DFT results

Within PET-OMat-S (machine-learned potential), tetragonal Ir4Cu (space group #87) is found to have a shear modulus (Hill average) of 136.5 GPa, a Young's modulus (Hill average) of 352.8 GPa, an elastic constant C11 of 430.4 GPa, an elastic constant C12 of 211.2 GPa, an elastic constant C13 of 210.6 GPa and an elastic constant C33 of 426.5 GPa.